TaNi₂Zn in Fm3̄m
functional: DFT (r2SCAN)
shear modulus: 57 GPa
Young's modulus: 158 GPa